DFT results

A (001) slab of Ga2V2Ti4Ge4C3 [C2/c] was studied in r²SCAN, where its workfunction equals 4.92 eV.